According to LDA on r2SCAN+rVV10 geometries, a T-phase (P42/nmc) HfO$_{2}$ (110) film with 6 layers of metal ions and vacuum on both sides (planes indexed using lattice constants 3.6, 3.6, 5.2 Å, after adsorption of 2 H$_{2}$O on each face of the 26 Å² cell) (remark: the same calculation in r2SCAN+rVV10 missed its lab check; it may have no barrier to the lower form; only metastable) has a surface formation energy (mean of both faces, relative to the crystal and free H2O at 0 K) of -0.7 J/m2.
According to r²SCAN, Sb at the Σ9 (221)[1-10] symmetric tilt grain boundary in fcc Cu (one solute atom per 0.77 nm²) (remark: only its sign was checked against measurements) has an effect of solute on work of separation, per solute atom, Rice-Wang (positive = cohesion-enhancing, negative = embrittling), ground-state solute site on either fracture surface of -1.85 eV and a W$_{sep}$(segregated) − W$_{sep}$(clean), solute at the lowest-energy site on either fracture surface of -0.39 J/m2.